Simulation summary

We ran r2SCAN+D3 on La3GdO4Cl4 [P4mm] and found that its magnetization M is 0.58 μB/atom.

When TlTiNbO5 [P21/m] is calculated with r2SCAN+rVV10, the shear modulus of elasticity is 23 GPa and the elastic modulus (E) is 62 GPa.

We ran r2SCAN+rVV10 on Bi2Te3 [P-3m1] and found that its mass density is 7.44 g cm⁻³, its E_hull (compound itself excluded from the hull) is 10 meV/atom and its atomization energy per atom is 2.78 eV/atom. Experiment gives Bi2Te3 (R-3m) a density of 7.7 g/cm³ (300 K) and a cohesive energy of 2.34 eV per atom (heats of formation).

We ran r²SCAN on CaPdSn2 [Cmcm] and found that its mass density is 6.86 g cm⁻³, its atomization energy per atom is 3.86 eV/atom and its Fermi-level density of states is 0.31 per eV per atom.

When LuScFe3Co [R-3m] is calculated with r²SCAN, the formation energy from the elements is -0.20 eV/atom.

When TiV2SnH2 [Ama2] is calculated with r²SCAN, the mass density is 6.62 g cm⁻³, the atomization energy per atom is 3.97 eV/atom and the Fermi-level density of states is 0.28 per eV per atom.

When Ba2Sb [I422] is calculated with r²SCAN, the maximum local magnetic moment is 0.20 μ_B, the net magnetization is 0.07 T, the modulus of the electron spin polarization P(EF) is 35 % and the energy of the lowest non-ferromagnetic order relative to the ferromagnetic state is 42 meV per magnetic atom.

When Cs2LuInBr6 [P21/c] is calculated with r2SCAN+rVV10, the mass density is 4.50 g cm⁻³, the E_hull (compound itself excluded from the hull) is 26 meV/atom and the atomization energy per atom is 3.60 eV/atom.